{"compound": "GaMe3 adsorbed on β-Si3N4(0001) with 6.0 Cl and 6.0 NH per nm²", "system": "coverage 0.67 per nm², intact", "method": "r2SCAN+rVV10", "remark": "at best metastable, as a reacted form is lower in r2SCAN+rVV10", "minimum nonbonded Ga(ads)···Cl(surf) distance [Å]": 3.73}